Calculated properties

Crystal & Symmetry & Case & Functional & Vacuum work function [eV] \\
\hline
B2 TiBe (111) & - & - & r²SCAN & 3.93 \\
orthorhombic BaTh4Co4 (001) surface & Pmmn & no spin & r²SCAN+rVV10 & 2.59 \\
half-Heusler MgCuBi (110) & - & - & r²SCAN & 3.96 \\
BaPdSi3 & I4mm & (110) surface & GGA-PBE & 3.51 \\
orthorhombic osmium diboride (110) & - & - & r²SCAN+rVV10 & 5.61 \\
ThRu2Ge2 & I4/mmm & (001) surface, another cut & r²SCAN & 2.84 \\
L10 AgAu (100) & - & - & r²SCAN & 4.67 \\
NaCl-type yttrium monotelluride (100) & - & - & GGA-PBE & 3.23 \\